| formula | system | method | remark | result |
|---|---|---|---|---|
| AlN(0001) surface with three F atoms per four surface Al atoms | O atom (bonded to C) of intact adsorbed CO, θ = 1.00 nm⁻² | r2SCAN+rVV10 | the slab has an unscreened polarization field; a bond of the surface opens | bond length O-C 1.12 Å; height above the adsorbate-free surface's top heavy atom 1.4 Å |
| amorphous SiO2 with a surface OH density of 4.1 nm⁻² | reaction O-H* + O-Mg(OH)* → (O)2Mg* + H2O (condensation; following O-H* + MgCp2 → O-Mg(C5H5)* + CpH and then O-Mg(C5H5)* + H2O → O-Mg(OH)* + CpH; the grafted Mg is bonded to one O and two OH of the surface), cell area 1.45 nm² | HSE06-D3(BJ)//r2SCAN+rVV10 | not checked against measurements; one patch of a glass that a learned potential made; the starting surface has a lower form | activation barrier 0.09 eV; reverse barrier (from the adsorbed products) 0.21 eV; overall barrier (largest rise from any state to a later one, desorption included) 1.05 eV |